DFT results

## gas-phase reaction HfCl4 + Si(NH2)(OSiH3)3 → Hf(NH2)Cl3 + SiCl(OSiH3)3, second reactant: a molecular model of an amino group on oxide; surface modeled: silicon oxynitride
PBE0-D3(BJ)//ωB97X-D3(BJ) results
remark: not checked against measurements; the saddle lies below the separated products; another of the model's groups binds in the highest saddle, which may lie too low
ΔH‡ (298 K, singlet path, vs. separated reactants): -3.1 kJ/mol

## the gas-phase reaction SiMe3(NiPr2) → SiMe3(NHiPr) + propene
CCSD(T)//PBE0-D3(BJ) results
remark: not checked against measurements
Δ‡H at 298 K (one step): 281.0 kJ/mol

## gas-phase reaction HfCp2Cl2 + SiH(OSiH3)3 → Hf(Si(OSiH3)3)CpCl2 + CpH, second reactant: a molecular model of a hydride; surface modeled: silica
PBE0-D3(BJ)//ωB97X-D3(BJ) results
remark: not checked against measurements
ΔH‡ (298 K, singlet path, vs. separated reactants): 214.0 kJ/mol

## the gas-phase reaction SiMe(NMe2)3 + H2O → Si(NMe2)3(OH) + CH4
r2SCAN-D4//PBE0-D3(BJ) results
remark: not checked against measurements; the barrier from the reactants' complex may be much higher
apparent enthalpy barrier of the single step at 298 K, relative to infinitely separated reactants: 179.0 kJ/mol

## the gas-phase abstraction ZrF4 + CH3 → ZrF3 + CH3F
PBE0-D3(BJ)//ωB97X-D3(BJ) results
remark: the same calculation in ωB97M-V missed its lab check on activation energies
activation enthalpy ΔH‡ at 298 K for the doublet pathway from isolated reactants: 184.6 kJ/mol

## the gas-phase reaction CoCp(chd) + NH3 → Co(NH2)(chd) + CpH, chd: 1,3-cyclohexadiene
PBE0-D3(BJ) results
remark: not checked against measurements; the products need a change of spin; the barrier from the reactants' complex may be much higher
apparent enthalpy barrier of the single step at 298 K, relative to infinitely separated reactants: 178.6 kJ/mol
Eyring activation entropy of one step at 298 K and 1 bar, with separated reactants as reference: -143 J/(mol K)

## gas-phase reaction HfCpCl3 + HOSiH2OSiH2OH → Hf(OSiH2OSiH2OH)CpCl2 + HCl, path: proton relay through the neighboring OH; second reactant: a molecular model of a pair of neighbouring silanols; surface modeled: silica
PBE0-D3(BJ)//ωB97X-D3(BJ) results
remark: not checked against measurements; the direct proton transfer may be lower
ΔH‡ (298 K, singlet path, vs. separated reactants): -7.2 kJ/mol

## the gas-phase reaction Sn(OMe)4 → SnH(OMe)3 + HCHO
ωB97M-V//PBE0-D3(BJ) results
remark: not checked against measurements
Δ‡H at 298 K (one step): 206.7 kJ/mol
ΔG‡ (298 K, 1 bar), one step: 211 kJ/mol
ΔG‡ (500 K, 1 bar), one step: 212 kJ/mol
ΔG‡ (700 K, 1 bar), one step: 213 kJ/mol

## gas-phase reaction ZnH(NHtBu) → Zn + tBuNH2
PBE0-D3(BJ) results
remark: not checked against measurements
Δ‡H at 298 K (one step): 250.3 kJ/mol
ΔS‡ (298 K, 1 bar), one step: 4 J/(mol K)

## reaction of WF6 with Si2Cl6 to form W(SiCl3)F5 and SiCl3F in the gas phase
PBE0-D3(BJ)//ωB97X-D3(BJ) results
remark: not checked against measurements
ΔH‡ (298 K, singlet path, vs. separated reactants): 247.4 kJ/mol

## gas-phase reaction cyclo[CH2CH2CH2CH2CH2CH2] → cyclo[CH2CH2CH2CH2CHCH] + H2
PBE0-D3(BJ)//ωB97M-V results
remark: the same calculation in ωB97M-V missed its lab check on main-group barriers
one-step enthalpy of activation, 298 K: 489.0 kJ/mol

## the gas-phase oxidative addition Rh(C2H4)(acac) + SiH2Cl2 → Rh(SiH2Cl)(C2H4)(acac)Cl, acac: acetylacetonate
r2SCAN-D4//ωB97X-D3(BJ) results
remark: the same calculation in ωB97M-V missed its lab check on activation energies
ΔH‡ (298 K, singlet path, vs. separated reactants): -103.2 kJ/mol